Calculated properties

F-terminated Si(100)-(2×1) (one F per dimer atom), etch step (*Si)2(*SiF)SiF + MeOH(g) → (*Si)2(*SiF)Si(OCH3) + HF(g) (MeOH replacing F), simulation cell of 1.18 nm²
functional: r2SCAN+rVV10
remark: not checked against measurements
adsorption energy E_ads before reaction (negative = exothermic): -0.59 eV
net energy change from isolated reactants to isolated products: 0.14 eV
ΔE (separated reactants → adsorbed products): -0.46 eV
E_des of the gaseous product: 0.60 eV